the reaction Rh(C2H4)2(Cp)* → Rh(C2H4)(Cp)* + C2H4* on Si-terminated MnP-type RhSi(011) (axes b < a < c) was studied in harmonic transition-state theory on r²SCAN+rVV10//rev-vdW-DF2 (remark: the same calculation in rev-vdW-DF2 missed its lab check on barriers), where its log10 of the forward rate constant in s⁻¹ (200 °C) equals 8.3, its log10 of the forward rate constant in s⁻¹ (300 °C) equals 9.4, its log10 of the forward rate constant in s⁻¹ (400 °C) equals 10.2, its log10 of the backward rate constant in s⁻¹ (300 °C, per site at unit coverages) equals -6.8 and its log10 of the reaction probability per collision from the gas (300 °C) equals -0.1.
Within r2SCAN, a Ga atom (neighbours O at 1.83, 1.85 and 1.87 Å; H at 1.61 Å; nearest metal Zn at 2.87 Å; 1.61 Å from the defect) at an O vacancy holding two H (charge 0; as two H on metals; the missing O was bonded to 2 Ga and 1 Zn; nearest metals Zn at 1.9 Å, Ga at 1.9 Å, Ga at 2.1 Å, Ga at 3.0 Å and Ga at 3.1 Å) in a-InGaZnO (In:Ga:Zn = 1:1:4) (remark: not checked against measurements; a learned potential made the glass; includes a lasting rearrangement of the glass; with the core hole its sign may differ) is found to have an initial-state Ga 1s binding-energy shift (relative to its element's mean in the defect-free film) of 0.27 eV and an initial-state Ga 1s binding-energy shift (relative to the same atom without the defect) of 0.43 eV.
Within PBEsol on rescaled r²SCAN geometries, a free-standing (110) slab, 0.94 nm thick, of tantalum [Im-3m] (thickness of 4 atomic planes) is found to have a density of states at the Fermi level of 1.26 states/(eV atom).
Within a collision-limit estimate on r²SCAN-D4//PBE0-D3(BJ), the gas-phase reaction HfCl3(OSiH3) → HfCl2(OSiH3) + Cl (remark: not checked against measurements) is found to have a log10 of an upper bound on the high-pressure rate constant in s⁻¹ (200 °C) of -38.2, a log10 of an upper bound on the high-pressure rate constant in s⁻¹ (300 °C) of -28.4 and a log10 of an upper bound on the high-pressure rate constant in s⁻¹ (400 °C) of -21.5.
The initial uptake of RuO4 after the inhibitor iodoethane (100 Pa; a layer with a one-molecule gap in each cell wherever it stays) on pristine Ru(0001) against a methylated amorphous SiO2 model of SiOCH bearing 2.8 Si-CH3 and 1.4 OH groups per nm² (gas-phase precursor at a pressure of 10 Pa) was studied in transition-state theory on optB88-vdW//r²SCAN+rVV10 (no better than guessing on published processes) (remark: r2SCAN+rVV10 missed its lab check on sticking probabilities; first steps on ideal surfaces, not a film's selectivity; one patch of a glass that a learned potential made; the slab may have a lower form; this approach missed its lab check on selectivity; uptake on Ru(0001) may be too high; uptake on SiOCH may be too low), where its log10 of the uptake rate on Ru(0001) over that on SiOCH (150 °C) equals 12.0, its log10 of the uptake rate on Ru(0001) over that on SiOCH (250 °C) equals 10.5 and its log10 of the uptake rate on Ru(0001) over that on SiOCH (350 °C) equals 9.5.
The band of the O-H stretch of OH bonded to two Hf (one mode per cell) at the reacting site after the step O-H* + HfBr4 → O-HfBr3* + HBr on hydroxylated monoclinic HfO2(-111), with 2.3 terminal OH and 2.3 bridging OH per nm² (1.3 nm² cell) was studied in rev-vdW-DF2 (remark: the product may have lower forms), where its mean length of the stretching bonds equals 0.974 Å.
Within r²SCAN-D4//ωB97X-D3(BJ), gaseous CFCl2I (name: dichlorofluoroiodomethane) is found to have an adiabatic ionization energy of 9.67 eV.
Within ωB97M-V/C-PCM//B3LYP-D4, the aqueous cleavage of the Si-Cl bond of Si(OSiH3)3-Cl (a cluster model of SiO2 with leftover Cl) by water (helped by HF) (3 further explicit waters, etchant at 1 mol/L, associative path) (remark: this method missed its lab check) is found to have a Gibbs energy barrier at 25 °C (largest rise from the reactants or any minimum reached first) of 58.8 kJ/mol and a log10 of the Eyring rate per bond in s⁻¹ (25 °C, 1 mol/L of etchant) of 2.5.
Cu2Cd Laves phase [P63/mmc] (monocrystalline, zero surface specularity, mean over crystallographic orientations) was studied in RPBE + a Boltzmann size-effect model (remark: not checked against measurements; its bulk resistivity comes from a calculation that missed its lab check), where its square-wire resistivity at 295 K (5 nm wide) equals 26.7 μΩ cm, its square-wire resistivity at 295 K (10 nm wide) equals 17.0 μΩ cm, its square-wire resistivity at 295 K (20 nm wide) equals 12.0 μΩ cm and its square-wire resistivity at 295 K (50 nm wide) equals 9.06 μΩ cm.
An ordered monolayer of the phosphonic acid C10H6F17O3P (R-PO(OH)2 → RPO3H* + H*, R = 1H,1H,2H,2H-perfluorodecyl, H* on a surface anion) on clean TiO2 anatase (101) (grafting density 3.45 molecules/nm², 2 per simulation cell) was studied in rev-vdW-DF2 (remark: this kind of calculation missed its lab check), where its monolayer thickness (from the uncoated surface's top atom to the molecules', not counting H) equals 15.3 Å.
Within detailed balance with unit sticking on optB88-vdW//rev-vdW-DF2, RuCl2(CO)3 adsorbed on Al-terminated RuAl(100) (remark: the same calculation in rev-vdW-DF2 missed its lab check on binding energies; some starts fell apart, so it may be short-lived) is found to have a log10 of the desorption rate constant in s⁻¹ (200 °C) of -30.5, a log10 of the desorption rate constant in s⁻¹ (300 °C) of -22.1 and a log10 of the desorption rate constant in s⁻¹ (400 °C) of -16.2.
Within transition-state theory on ωB97M-V//PBE0-D3(BJ), the gas-phase reaction SiH3(iBu) → SiH4 + Me2C=CH2 (remark: not checked against measurements) is found to have a log10 of the high-pressure rate constant in s⁻¹ (200 °C) of -20.6, a log10 of the high-pressure rate constant in s⁻¹ (300 °C) of -14.8 and a log10 of the high-pressure rate constant in s⁻¹ (400 °C) of -10.8.
Within one-shot HSE06 on r²SCAN+rVV10 orbitals and geometries, a β-Ga2O3(100) slab in vacuum (6 cation layers, bulk space group C2/m) (orientation referred to a 12.2 Å × 3.0 Å × 5.8 Å cell, 2×1 periodic cell, after adsorption of 4 HF per 35 Å² on each face) (remark: not checked against measurements; some molecules are loosely bound and turn easily; sensitive to the arrangement of H; the k-mesh can miss a band edge) is found to have an electron affinity (from the bulk band edge, mean of both faces) of 5.06 eV.
Within harmonic transition-state theory on RPBE//rev-vdW-DF2, the reaction MoH(NH2)Cp2* → MoHCp2* + NH2* on Mo/N-terminated β-Mo2N(001) is found to have a log10 of the forward rate constant in s⁻¹ (200 °C) of 6.4, a log10 of the forward rate constant in s⁻¹ (300 °C) of 7.6, a log10 of the forward rate constant in s⁻¹ (400 °C) of 8.5 and a log10 of the backward rate constant in s⁻¹ (300 °C, per site at unit coverages) of 7.1.
the Σ13 (320)[001] symmetric tilt grain boundary in rock-salt TiC was studied in RPBE (remark: not checked against measurements), where its grain boundary energy equals 2.184 J/m².
Within optB88-vdW//rev-vdW-DF2, SiF3CH3/W(110) (remark: the same calculation in rev-vdW-DF2 missed its lab check on binding energies) is found to have a harmonic free energy of adsorption at 10 Pa (200 °C) of 0.74 eV, a harmonic free energy of adsorption at 10 Pa (300 °C) of 0.96 eV and a harmonic free energy of adsorption at 10 Pa (400 °C) of 1.18 eV.
the gas-phase reaction IrH(PF3)4 + NH3 → Ir(NH2)(PF3)4 + H2 was studied in CCSD(T)//PBE0-D3(BJ) (remark: not checked against measurements; a species has a lower, rearranged form), where its reaction enthalpy at 298 K equals 124.0 kJ/mol.
Within RPBE ΔSCF on r²SCAN+rVV10 geometries, a C atom (bonded to H, O and C, and to 2 Mo of the surface) of intact adsorbed MeCHO on clean Mo(110) surface (0.89 nm⁻² coverage) (remark: not checked against measurements) is found to have a core-level C 1s binding-energy shift (relative to C bonded to H, O and C in gaseous MeCHO, after adding the adsorbate-free surface's work function) of -3.93 eV.
Within HISS, a Ga dangling bond (backed by two As and one O) with added F near the interface of Al2O3 on cation-terminated In0.5Ga0.5As(001) (0.4 Å into the In0.5Ga0.5As from interface 1, the upper cation-terminated (001) face of In0.5Ga0.5As against Al2O3) (remark: one site in one model; shallow levels aren't counted; a lower structure may be missing) is found to have a stable charge across the gap of In0.5Ga0.5As of 0.00 e.
Within optB88-vdW//PBE0-D3(BJ), the gas-phase reaction AlH2(iPr-amd) → AlH(CH3CH(CH3)NC(CH2)NCH(CH3)CH3) + H2 (iPr-amd: N,N'-diisopropylacetamidinate) (remark: not checked against measurements) is found to have a reaction enthalpy at 298 K of 146.7 kJ/mol.
Within r²SCAN on HSE06 geometries, a vacancy on the Al sublattice in aluminum nitride (charge -1, spin 1, about Cs symmetry, nucleus: Al with 4 N at 1.86 to 1.90 Å, 1.89 Å from the atom with the most spin) is found to have a quadrupole coupling eQVzz/h of ²⁷Al of -4.37 MHz and a net spin on the atom (in its Voronoi cell) of 0.001 electrons.
Within ωB97M(2)//PBE0-D3(BJ), the gas-phase reaction Ta(NtBu)(NEtMe)3 → Ta(NtBu)(NHMe)(NEtMe)2 + C2H4 (remark: not checked against measurements) is found to have a reaction enthalpy at 298 K of 86.8 kJ/mol.
delta-dinickel silicide ((100) single crystal, in-plane transport perpendicular to [010], fully diffuse surface scattering (p = 0)) was studied in r²SCAN + a Boltzmann size-effect model (remark: not checked against measurements; its bulk resistivity comes from a calculation that missed its lab check), where its thin-film resistivity at 295 K (5 nm thick) equals 31.5 μΩ cm, its thin-film resistivity at 295 K (10 nm thick) equals 25.9 μΩ cm and its thin-film resistivity at 295 K (20 nm thick) equals 23.0 μΩ cm.
The reaction O-TaCl4* + Si2H6 → O-TaHCl3* + SiH2(SiH3)Cl (ligand swap with a co-reactant; following O-H* + TaCl5 → O-TaCl4* + HCl; the grafted Ta is bonded to one O and one OH of the surface) on α-cristobalite SiO2(101) with single silanols (one OH per surface Si) at 4.9 per nm² (1.63 nm² simulation cell) was studied in r²SCAN+rVV10 (remark: not checked against measurements), where its activation barrier (from the adsorbed state) equals 1.08 eV, its transition-state energy (relative to the separated reactants) equals 0.63 eV, its reverse barrier (from the adsorbed products) equals 0.37 eV and its overall barrier (largest rise from any state to a later one, desorption included) equals 1.16 eV.
Within r²SCAN ΔSCF, a B atom occupying a Ga lattice site adjacent to a P atom occupying a N lattice site in gallium nitride (charge 0, atom: B with 3 N at 1.64 to 1.65 Å and 1 P at 1.96 Å, part of the defect) (remark: such values missed their lab check, which had only other elements) is found to have a core-level B 1s binding-energy shift (relative to B on Ga's site at charge 0) of -0.73 eV, an initial-state part of the B 1s shift (relative to B on Ga's site at charge 0) of -0.51 eV and a final-state (screening) part of the B 1s shift (relative to B on Ga's site at charge 0) of -0.22 eV.
One H2 molecule in amorphous Al2O3 (at one cell's lowest site, centred 2.08 Å from the nearest atom of the undisturbed glass, closest contact H to O 2.00 Å, at rest) was studied in r²SCAN+rVV10 (remark: a learned potential made the glass), where its Bader charge of the molecule equals -0.03 e, its bond length in the molecule equals 0.759 Å, its largest displacement of an atom of the glass equals 0.07 Å and its strain energy of the glass equals 0.09 eV.
wurtzite AlN alloyed with In at 25% of the cation sites (fully relaxed Al36In12N48 supercell, one special quasi-random structure) was studied in LDA (remark: not checked against measurements), where its lattice constant a equals 3.187 Å and its lattice constant c equals 5.131 Å.
Within ωB97M-V/SMD//B3LYP-D4, H2SO4-mediated Si–O bond scission in the SiO2 model cluster Si(OH)3-OSiH3 in water (reactants plus 3 explicit H2O, preformed etchant complex conc. 1 M, associative mechanism) (remark: this method missed its lab check) is found to have a Gibbs energy of the reactant complex relative to the separated reactants (25 °C) of 13.4 kJ/mol, a Gibbs energy of the intermediate relative to the separated reactants (adduct, 25 °C) of 61.2 kJ/mol, a Gibbs energy of the second transition state relative to the separated reactants (Si-O breaks, 25 °C) of 65.8 kJ/mol and a Gibbs energy of the product complex relative to the separated reactants (25 °C) of 37.7 kJ/mol.
polar orthorhombic (Pca21) HfO2 with Ca on 3.12% of the cation sites and compensating vacancies on 1.56% of the O sites ((111) film at +2% biaxial strain, one quasi-random Hf31CaO63 cell, uniform polarization reversal with the polar and spacer layers swapping roles) was studied in HSE06 on r²SCAN+rVV10 geometries (remark: another path to the same state is lower), where its calculated band gap (at the transition state) equals 5.46 eV.
fcc Ir(111) with 7.8 O atoms per nm², deposited at random and annealed (mean of 2 samples, 102 Å² surface cell) was studied in r2SCAN (remark: not checked against measurements), where its fraction of reflected electrons that keep their in-plane wavevector equals 0.15 and its fraction of electrons reflected into another band equals 0.52.
Within harmonic transition-state theory on RPBE//rev-vdW-DF2, CH2NC(CH3)NC(ads) → CHNC(CH3)NC(ads) + H(ads) on CoSi(100) with mixed Co/Si termination is found to have a log10 of the forward rate constant in s⁻¹ (200 °C) of 3.8, a log10 of the forward rate constant in s⁻¹ (300 °C) of 5.4, a log10 of the forward rate constant in s⁻¹ (400 °C) of 6.6 and a log10 of the backward rate constant in s⁻¹ (300 °C, per site at unit coverages) of 9.1.
Within r²SCAN+rVV10, the reaction GeH2(g) → GeH2* (addition to dangling bonds; the Ge atom bridges the two sites) at the two atoms of one dimer (bare Ge and bare Ge) on clean (001) surface of germanium with 2×1 periodicity (2.56 nm² simulation cell) is found to have a length of the new Ge-Ge bond in the product (shorter of two) of 2.43 Å and a length of the new Ge-Ge bond in the product (longer of two) of 2.44 Å.